crystal	system	theory	Δz of surface Bi (positive away from the slab center) [Å]
mullite-type Bi$_{2}$Ga$_{2}$Al$_{2}$O$_{9}$	(100) surface, terminated by Bi over Ga	r²SCAN	-0.08